evGW@r2SCAN run on CaV2O5 (P2_1/m) finished: calculated gap between filled and empty levels = 3.769 eV